Q: What does r2SCAN with semicore states give for a Ga atom (bonded to 4 O at 1.82 to 1.86 Å) in InGaZnO4 in a low-density amorphous state at 5.24 g/cm³ (defect-free quenched configuration #7) (remark: such values missed their lab check; a learned potential made the glass)?
A: The C_Q(⁷¹Ga) is -15.2 MHz.